Calculated properties

r2SCAN+rVV10 predicts that reconstructed F/NH-containing amorphous Si3N4 with 0.9 nm⁻² of adsorbed HF (1.16 nm² surface cell) (remark: a rebuilt layer, which a real surface needn't reach; one patch of a glass that a learned potential made) has a N_broken (back bonds, per cell) of 8.

r2SCAN+rVV10 gives 4H polytype SiC(11-20), adsorbed O coverage 0.9 nm⁻² on the initially clean surface (1.07 nm² surface cell) (remark: a rebuilt layer, which a real surface needn't reach; this coverage is unstable against its neighbours, or a lower structure was missed) a N_broken (back bonds, per cell) of 1.

r2SCAN+rVV10 predicts that initially unpassivated rhodium (111) surface with chlorine adsorbed to an areal density of 4.0 atoms/nm² (0.75 nm² surface cell) (remark: r2SCAN+rVV10's magnetism here may be an artefact) has a N_broken (back bonds, per cell) of 0.